Simulation summary

With r2SCAN, we obtain for a sheet of As3Se4 a lattice constant a of 3.905 Å and a vertical distance between the top and bottom atoms of 9.351 Å.

With PBEsol, we obtain for the (100) facet of TaNi5 in Cmmm, #65 (7.2 Å film) a work function φ of 4.74 eV.

Calculations on the point defect Rb_{Sr} in SrHOI in C2/m, #12 (1 in 8) with DD-r2SCANH (remark: doubtful) yield a total magnetization of the cell of 0.500 μ_B and a largest local spin magnetic moment μ_spin of 0.201 μ_B.

With r2SCAN, we obtain for the (110) facet of Au4Ag3Al in P4/mmm, #123 (4.2 Å film) a surface energy σ of 1.00 J/m².

With HSEsol, we obtain for the point defect v_{Pt}[0] (site 1 of 5) in WPt14Pd in P4/mmm, #123 (32-atom cell) a density of electronic states g(E) within roughly 0.4 eV on either side of the Fermi level of 0.896 states/eV per atom.

Calculations on a vanadium atom occupying a Ta lattice site in A15 Ta3Sn (1 in 24) with r2SCAN yield a lattice constant a of 5.280 Å, an average of the 14 shortest interatomic distances from the doping site of 3.054 Å and a volumetric strain based on volume per atom of -0.702 %.

Calculations on ordered Hf0.125Zr0.875Si in Cm, #8 with PBEsol yield a calculated band gap of 0.00 eV.

With r2SCAN, we obtain for the point defect Sn_{Ge} in Rh3Ge2 in P-3m1, #164 (1 in 12) a lattice constant a of 4.096 Å, a unit cell dimension c of 5.239 Å, an average of the 8 shortest interatomic distances from the doping site of 2.628 Å and a volumetric strain based on volume per atom of 1.613 %.

Calculations on the (10-11) facet of Nb7Rh6 in R-3m, #166 (13.3 Å film) with PBEsol yield a density of electronic states g(E) within roughly 0.2 eV on either side of the Fermi level of 1.083 states/eV per atom.

Calculations on the (11-20) facet of Co2PdNi in P-6m2, #187 (3.8 Å film) with PBEsol yield a surface energy σ of 2.38 J/m².

With HSE06, we obtain for the point defect Te_{Zn}[0] in CdZnSeTe in I212121, #24 (32-atom cell) a calculated largest energy gap near the Fermi level of 1.292 eV and a calculated electronic gap between occupied and empty levels of 1.292 eV.

Calculations on the point defect v_{Ca}[0] in Ca2AgIn5 in I4/mmm, #139 (32-atom cell, from the pure elements) with PET-OMAD-S (machine-learned potential) yield a defect formation enthalpy ΔH_f of 2.04 eV.

Calculations on the point defect Ga_{Zn} in CaRhZn in C2/m, #12 (1 in 12) with r2SCAN yield a ΔE_sub of -0.58 eV.

With HSE06, we obtain for the point defect Ti_{Cu} in chalcopyrite CuAlSe2 in I-42d, #122 (1 in 10) (remark: doubtful) a calculated largest energy gap near the Fermi level of 1.779 eV and a total magnetization of the cell of 3 μ_B. In the lab, undoped CuAlSe2 (chalcopyrite, I-42d) shows a band gap of 2.71 eV.

With r2SCAN+D3(BJ), we obtain for the point defect v_{Bi}[0] (site 2 of 2) in Sr8PtBi5 in I-4, #82 (28-atom cell) a density of electronic states g(E) within roughly 0.4 eV on either side of the Fermi level of 0.170 states/eV per atom.

With rVV10, we obtain for Sb substituting for S (site 7 of 8) in TiSn3S8 in P3m1 (1 in 24) (remark: doubtful: the moment doesn't fit the electron count, so bands are partly filled on this k-mesh) a total magnetization of the cell of 0.747 μ_B and a largest local spin magnetic moment μ_spin of 0.164 μ_B.